amorphous In-Ga oxide (In:Ga = 1:5), O atom (bonded to 3 Ga; 2.38 Å from the defect) at interstitial H (charge -1; as H on metal; nearest metals Ga at 1.5 Å, Ga at 2.8 Å, Ga at 3.1 Å, Ga at 3.3 Å and In at 3.4 Å) by DFT (r2SCAN) (remark: such values missed their lab check; a learned potential made the glass; usually not the lowest form at this charge) => C_Q(¹⁷O) 6.11 MHz, electric-field-gradient (EFG) asymmetry η 0.23
glassy InGaZnO₄, O atom (bonded to 2 In and 2 Zn; 3.55 Å from the defect) at interstitial H (charge -1; as a hydroxyl; nearest metals Ga at 2.2 Å, Ga at 2.5 Å, Ga at 2.7 Å, Zn at 2.8 Å and In at 3.0 Å) by HSE06 on r2SCAN geometries (remark: such values missed their lab check; a learned potential made the glass; metals trap two of the electrons, and in HSE06 such forms are almost never as stable as charge +1; includes a lasting rearrangement of the glass) => C_Q(¹⁷O) 1.77 MHz
amorphous In-Zn oxide (In:Zn = 1:5), O atom (bonded to 2 In and 2 Zn; 3.83 Å from the defect) at an O vacancy holding two H (charge +2; as one H on metal and a hydroxyl; the missing O was bonded to 3 In; nearest metals In at 2.1 Å, In at 2.2 Å, In at 2.9 Å, Zn at 3.5 Å and In at 3.6 Å) by HSE06 on r2SCAN geometries (remark: such values missed their lab check; a learned potential made the glass; the sign means little, as η is near 1) => C_Q(¹⁷O) -3.47 MHz
amorphous Ga2O3, O atom (bonded to 3 Ga; 2.40 Å from the defect) at an O vacancy holding one H (charge -1; as H on metal; the missing O was bonded to 3 Ga; nearest metals Ga at 1.6 Å, Ga at 1.6 Å, Ga at 2.1 Å, Ga at 3.3 Å and Ga at 3.4 Å) by LAK on r2SCAN geometries (remark: such values missed their lab check; a learned potential made the glass; metals trap two of the electrons, and in HSE06 such forms are almost never as stable as charge +1) => C_Q(¹⁷O) 5.53 MHz
a-InGaZnO (In:Ga:Zn = 4:2:3), O atom (bonded to 1 In, 1 Ga and 2 Zn; 3.83 Å from the defect) at interstitial H (charge +1; as a hydroxyl; nearest metals Zn at 2.4 Å, In at 2.5 Å, Zn at 2.5 Å, In at 2.6 Å and In at 2.6 Å) by HSE06 on r2SCAN geometries (remark: such values missed their lab check; a learned potential made the glass; the sign means little, as η is near 1) => C_Q(¹⁷O) -2.17 MHz
a-InGaZnO (In:Ga:Zn = 2:1:2), O atom (bonded to 3 In and 1 Zn; 2.68 Å from the defect) at interstitial H (charge -1; as H on metal; nearest metals In at 1.9 Å, In at 2.0 Å, Zn at 3.1 Å, Zn at 3.2 Å and In at 3.3 Å) by LAK on r2SCAN geometries (remark: such values missed their lab check; a learned potential made the glass; the structure isn't a minimum in HSE06; usually not the lowest form at this charge) => C_Q(¹⁷O) 3.71 MHz
amorphous In-Ga-Zn oxide (In:Ga:Zn = 3:1:1), O atom (bonded to 2 In and 2 Zn; 3.32 Å from the defect) at an O vacancy (charge +2; the missing O was bonded to 4 In; nearest metals In at 2.3 Å, In at 2.4 Å, In at 2.5 Å, In at 2.6 Å and In at 3.6 Å) by HSE06 on r2SCAN geometries (remark: such values missed their lab check; a learned potential made the glass) => C_Q(¹⁷O) -3.68 MHz
a-InGaZnO (In:Ga:Zn = 1:3:2), O atom (bonded to 1 Ga and 2 Zn; 3.04 Å from the defect) at interstitial H (charge +1; as a hydroxyl; nearest metals Zn at 2.2 Å, Zn at 2.4 Å, Ga at 2.4 Å, Zn at 2.5 Å and Zn at 2.5 Å) by DFT (r2SCAN) (remark: such values missed their lab check; a learned potential made the glass) => C_Q(¹⁷O) 5.56 MHz, electric-field-gradient (EFG) asymmetry η 0.64
amorphous In-Ga-Zn oxide (In:Ga:Zn = 3:1:2), O atom (bonded to 3 In and 1 Zn at 1.93 to 2.36 Å), defect-free, quenched sample 7 by HSE06 on r2SCAN geometries (remark: such values missed their lab check; a learned potential made the glass) => C_Q(¹⁷O) 3.41 MHz
a-InGaZnO (In:Ga:Zn = 2:1:1), O atom (bonded to 2 Ga and 1 Zn; 3.89 Å from the defect) at interstitial H (charge +1; as a hydroxyl; nearest metals Zn at 2.3 Å, Ga at 2.4 Å, Zn at 2.9 Å, Zn at 3.0 Å and In at 3.0 Å) by LAK on r2SCAN geometries (remark: such values missed their lab check; a learned potential made the glass; the structure isn't a minimum in HSE06) => C_Q(¹⁷O) 4.50 MHz
amorphous In-Ga-Zn oxide (In:Ga:Zn = 5:1:3), O atom (bonded to 3 In and 1 Zn; 3.48 Å from the defect) at an O vacancy (charge 0; the missing O was bonded to 2 In and 1 Zn; nearest metals In at 1.4 Å, In at 2.1 Å, Zn at 2.2 Å, In at 3.2 Å and Zn at 3.3 Å) by LAK on r2SCAN geometries (remark: such values missed their lab check; a learned potential made the glass) => C_Q(¹⁷O) -0.95 MHz
amorphous In-Ga oxide (In:Ga = 1:1), O atom (bonded to 2 In and 2 Ga; 2.82 Å from the defect) at an O vacancy holding one H (charge -1; as H on metal; the missing O was bonded to 3 In; nearest metals In at 1.7 Å, In at 1.9 Å, In at 2.4 Å, Ga at 3.4 Å and In at 3.4 Å) by DFT (r2SCAN) (remark: such values missed their lab check; a learned potential made the glass; metals trap two of the electrons, and in HSE06 such forms are almost never as stable as charge +1) => C_Q(¹⁷O) 3.09 MHz, electric-field-gradient (EFG) asymmetry η 0.39
a-InGaZnO (In:Ga:Zn = 10:1:1), O atom (bonded to 2 In, 1 Ga and 1 Zn; 3.18 Å from the defect) at interstitial H (charge -1; as H on metal; nearest metals In at 1.8 Å, In at 2.0 Å, Ga at 3.2 Å, In at 3.3 Å and Zn at 3.5 Å) by LAK on r2SCAN geometries (remark: such values missed their lab check; a learned potential made the glass; usually not the lowest form at this charge) => C_Q(¹⁷O) 2.91 MHz
amorphous GaZnO_x (Ga/Zn = 2/1), O atom (bonded to 2 Ga and 2 Zn; 2.98 Å from the defect) at an O vacancy holding one H (charge -1; as H on metal; the missing O was bonded to 2 Ga and 1 Zn; nearest metals Ga at 1.3 Å, Ga at 2.0 Å, Zn at 2.1 Å, Ga at 3.1 Å and Ga at 3.3 Å) by LAK on r2SCAN geometries (remark: such values missed their lab check; a learned potential made the glass; metals trap two of the electrons, and in HSE06 such forms are almost never as stable as charge +1) => C_Q(¹⁷O) -2.55 MHz
amorphous InGaO_x (In/Ga = 3/1), O atom (bonded to 2 In and 1 Ga at 1.92 to 2.11 Å), pristine, quenched model 1 by LAK on r2SCAN geometries (remark: such values missed their lab check; a learned potential made the glass) => C_Q(¹⁷O) 5.85 MHz
amorphous In-Ga-Zn oxide (In:Ga:Zn = 4:1:1), O atom (bonded to 4 In; 3.88 Å from the defect) at an O vacancy holding one H (charge -1; as H on metal; the missing O was bonded to 3 In and 1 Zn; nearest metals Ga at 1.7 Å, In at 1.7 Å, In at 2.5 Å, In at 2.9 Å and Zn at 3.2 Å) by LAK on r2SCAN geometries (remark: such values missed their lab check; a learned potential made the glass; metals trap two of the electrons, and in HSE06 such forms are almost never as stable as charge +1) => C_Q(¹⁷O) -2.47 MHz
a-InGaZnO (In:Ga:Zn = 1:3:6), O atom (bonded to 4 Zn at 1.98 to 2.35 Å), pristine, quenched model 3 by r2SCAN with semicore states (remark: such values missed their lab check; a learned potential made the glass; the sign means little, as η is near 1) => C_Q(¹⁷O) 2.49 MHz
a-InGaZnO (In:Ga:Zn = 1:1:2), O atom (bonded to 1 In and 3 Zn; 3.86 Å from the defect) at interstitial H (charge +1; as a hydroxyl; nearest metals Zn at 2.2 Å, Zn at 2.5 Å, In at 2.6 Å, In at 2.8 Å and In at 2.8 Å) by DFT (r2SCAN) (remark: such values missed their lab check; a learned potential made the glass) => C_Q(¹⁷O) -2.65 MHz, electric-field-gradient (EFG) asymmetry η 0.52
amorphous In-Ga-Zn oxide (In:Ga:Zn = 1:2:1), O atom (bonded to 1 In and 2 Ga at 1.86 to 2.19 Å), defect-free, quenched sample 1 by LAK on r2SCAN geometries (remark: such values missed their lab check; a learned potential made the glass) => C_Q(¹⁷O) 4.46 MHz